Computed values

According to r2SCAN, a neutral vacancy on the Ti sublattice (VTi) in trigonal BaAl₂Ti₂O₈ [P-3, no. 147] (26-site supercell, all Δμ = 0 relative to the elemental phases) has an E_form of 16.8 eV. According to HSE03+SOC, ScTaCo2Bi2 [Pmn21] has a calculated bandgap energy of 0.9 eV.